trigonal FeIrBr6 (P-31c)
functional: r2SCAN+rVV10
density: 5.70 g/cm3
energy above the convex hull of competing phases: -5 meV/atom
E_coh: 3.19 eV atom⁻¹

orthorhombic Ba2PbBi2 (Immm)
functional: r2SCAN+rVV10
density: 7.75 g/cm3
energy above the convex hull of competing phases: 1 meV/atom
E_coh: 3.41 eV atom⁻¹
density of states at the Fermi energy: 0.38 per eV per atom

tetragonal NaPd2Si2 (I4/mmm)
functional: r2SCAN meta-GGA
density: 5.72 g/cm3
energy above the convex hull of competing phases: 25 meV/atom
E_coh: 4.21 eV atom⁻¹
density of states at the Fermi energy: 0.38 per eV per atom

Ge8Te7Se (R3m)
functional: r2SCAN+D4
density: 5.87 g/cm3
energy above the convex hull of competing phases: 29 meV/atom